Simulation summary

strontium stannate (#74), (001) in-plane biaxial strain of -4.5%, no out-of-plane cell relaxation / PET-OMat-S (machine-learned potential) / lowest ω_opt(Γ) (< 0 if imaginary) 105.8 cm⁻¹
LiAg2Cd (Fm-3m) / DFT-PBE / lowest ω_opt(Γ) (< 0 if imaginary) 84.14 cm⁻¹
Cu2HgTiTe4 (#121) / PET-MAD-S 1.6 (machine-learned potential) / lowest ω_opt(Γ) (< 0 if imaginary) 35.92 cm⁻¹
SrCa2F6 (#164), under biaxial strain of -1.2% in the (0001) plane / DFT-PBEsol / lowest ω_opt(Γ) (< 0 if imaginary) 96.69 cm⁻¹ / average high-frequency dielectric constant 2.323